| compound | symmetry | system | method | result |
|---|---|---|---|---|
| Sr3Ta2O8 | C2/c, no. 15 | at 600 kelvin | DFT (r2SCAN) | frequency ω at which the normalized cumulative κL reaches 50% 42 cm^-1; frequency ω at which the normalized cumulative κL reaches 90% 143 cm^-1 |
| Rb2PtH6 | Fm-3m | - | DFT (r2SCAN) | static dielectric constant ε0 5 |
| calcium diantimonide (CaSb2) | P21/m, no. 11 | - | DFT (r2SCAN) | plasma frequency ωp 2.0 eV; rms Fermi velocity 0.51 ×10⁶ m/s; ħω_ln 8.0 meV; root-mean-square phonon energy ħω_2 weighted by electron–phonon coupling 10 meV; λ⟨ω²⟩ 57 meV²; phonon energy at which the cumulative electron-phonon coupling λ(ω) reaches half its total 7.4 meV |
| Cr2GeC MAX phase | P63/mmc | - | DFT (r2SCAN) | minimum chromium–carbon bond distance d_min 2.02 Å; minimum chromium–germanium bond distance d_min 2.64 Å |